1. CsSnI3 in Cmcm: r²SCAN calculated E_gap 1.92 eV
2. Fr4TlIBr4 in #99: r2SCAN+rVV10 cell volume per atom 40.1 Å3/atom
3. NaGaTe2 in #140: r²SCAN crystallographic density Dx 4.96 g cm⁻³, energy above the convex hull of competing phases 8 meV/atom, atomization energy per atom 2.83 eV per atom
4. Mg4Ni2GeO8 in I4/mmm: r2SCAN+U crystallographic density Dx 4.71 g cm⁻³, energy above the convex hull of competing phases 10 meV/atom